First-principles data

HSEsol run on CoSb2 (I4/mcm) finished: volume = 18.1 Å³ per atom
PET-MAD-S 1.6 (machine-learned potential) run on Ru3Al5 (Cmm2, No. 35) finished: volume = 14.0 Å³ per atom
rSCAN run on MgHfPd2 (Fm-3m) finished: volume = 16.9 Å³ per atom
DFT-PBEsol run on GaAl2As3 (Immm) finished: volume = 18.3 Å³ per atom
DFT (LDA) run on Rb4AuBr2Cl (P2/m, No. 10) finished: volume = 34.9 Å³ per atom
DFT-PBEsol run on Sc2InN3 (Immm), at 5 GPa finished: volume = 11.4 Å³ per atom
TM run on ScSnTe (P4/nmm, No. 129) finished: volume = 24.4 Å³ per atom
DFT (r2SCAN) run on Ti3Pt3Pb2Si (P3m1, No. 156) finished: volume = 19.4 Å³ per atom